Crystal  Symmetry  System  Theory  Remark  Result  experiment
PdAgZn2  Fm-3m  -  HISS  -  calculated E_gap 0.00 eV  -
Rh2Ni3  I4/mmm  -  PBEsol+SOC  -  DOS near E_F (about ±0.2 eV) 1.779 states/eV per atom; highest spin moment of any atom 0.676 Bohr magnetons; max. abs. orbital moment on a single atom 0.055 Bohr magnetons  -
Al3NPAs  Imm2  -  vdW-DF-C09  -  volume 17.5 Å³/atom  -
Cs3RbPd2Te4  C2, monoclinic  pressure: 4 GPa  SevenNet-l3i5 (machine-learned potential)  -  volume 33.9 Å³/atom  -
MnAuGa  P6_3/mmc, hexagonal  -  PBEsol  -  magnetic moment 1.16 μB/atom  -
Ba2SrAl2As4  C2/m, monoclinic  -  r2SCAN  -  enthalpy of formation -1.16 eV/atom  -
Lu2SiO5  C2/c, monoclinic  -  PBEsol  -  calculated direct band gap 4.695 eV  Lu2SiO5 (monoclinic C2/c): optical gap = 6.19 eV (single crystal, 298 K, Ce-doped, (31-1) plate, linear extrapolation of absorption edge, optical transmission)
Pb2Fe2OS2F2  I4/mmm, tetragonal  pressure: 4 GPa  HSE06  doubtful  calculated E_gap 1.35 eV  -
Hg3Mg3ZnSe7  R3, rhombohedral  -  r2SCAN  -  enthalpy of formation -0.85 eV/atom  -
Ga3Al2N4P  R3m, rhombohedral  (10-10) biaxial strain, ε = +0.5%  PBEsol  without LO-TO splitting  maximum zone-center phonon frequency (no LO-TO splitting) 708 1/cm  -
Ta3Ru  Pm-3n, cubic  -  PBEsol  -  DOS near E_F (about ±0.2 eV) 0.631 states/eV per atom  -
CoCuAl4  R-3m  -  MS0  -  volume 15.2 Å³/atom  -
HgScAu2Si2  P-6m2  +4.5% biaxial strain in the (0001) plane, other dimensions held  PET-OMAD-S (machine-learned potential)  -  elastic strain energy 50.72 meV atom⁻¹; average in-plane stress (tensile positive) 8.480 GPa  -
CaRhMnSi2  I-4m2, tetragonal  -  r2SCAN+rVV10  -  volume 16.5 Å³/atom  -
Mg3VO4  P2/c, monoclinic  -  r2SCAN+rVV10  -  volume 9.4 Å³/atom  -
TaW2Ru  C2/m, monoclinic  -  LDA  -  calculated E_gap 0.00 eV  -
HfAuGa  F-43m  -  WC  -  volume 19.9 Å³/atom  -
MnNiO2  Cmmm, orthorhombic  cell parameters taken from MgNiO2  HSE06  -  highest spin moment of any atom 4.346 Bohr magnetons  -
Mg2In  Pmmn, orthorhombic  -  r2SCAN+rVV10  doubtful: it includes the strain energy of another functional's geometry  enthalpy of formation -0.12 eV/atom  -
BaMgBiF  P4/nmm, tetragonal  (001) biaxial strain, ε = -1%  PBEsol  without LO-TO splitting  maximum zone-center phonon frequency (no LO-TO splitting) 271 1/cm  -
Co2ZnSn  Fm-3m  -  optB88-vdW  -  magnetic moment 0.10 μB/atom  -
Sr2AsCl  R-3m, rhombohedral  (0001) biaxial strain, ε = +2%  LDA  doubtful  average electronic part of the relative permittivity 6.462; directionally averaged long-wavelength refractive index 2.542  -
TaMnCrS6  Cm, monoclinic  -  r2SCAN+rVV10  -  enthalpy of formation -1.06 eV/atom  -
Pt10SiGe  P-1, triclinic  -  HSE06  doubtful: the cells may differ in a second way, such as a distortion that only some of them made, so their differences needn't come from the stated change  volume 15.2 Å³/atom  -
Nb2PtPd3  Pmm2, orthorhombic  -  r2SCAN  -  lowest optical phonon frequency at Γ (imaginary shown as negative) 74.09 1/cm  -
Ti3S2Se3Te  P3m1, trigonal  [11-20]–[1-100] shear strain: +1.8%  LDA  -  DOS near E_F (about ±0.2 eV) 0.385 states/eV per atom; elastic strain energy 0.948 meV atom⁻¹; tangential stress 0.814 GPa  -
FeMn4  I4/m, tetragonal  cell parameters taken from FeNi4  MEAM (force field)  without LO-TO splitting  maximum zone-center phonon frequency (no LO-TO splitting) 248 1/cm  -
TiPd3Zn2  P4/mmm, tetragonal  -  optB86b-vdW  doubtful: it includes the strain energy of another functional's geometry  enthalpy of formation -0.57 eV/atom  -
ScAl2Ga2N5  R3m, rhombohedral  -  PBEsol  -  volume 11.6 Å³/atom  -
K2Cd2OSe2  C2/m  +3% biaxial strain in the (010) plane  r2SCAN  -  lowest optical phonon frequency at Γ (imaginary shown as negative) 58.60 1/cm  -
MgRh2O6  P-31m, trigonal  -  rev-vdW-DF2  -  DOS near E_F (about ±0.2 eV) 0.880 states/eV per atom  -
Fe2Co3Ni  P4mm, tetragonal  -  EAM (force field)  -  Voigt–Reuss–Hill shear modulus 51.58 GPa; Young's modulus (Voigt–Reuss–Hill average) 138.9 GPa; stiffness matrix element C11 255.2 GPa; stiffness matrix element C12 62.16 GPa; stiffness matrix element C13 140.6 GPa; stiffness matrix element C33 163.8 GPa  -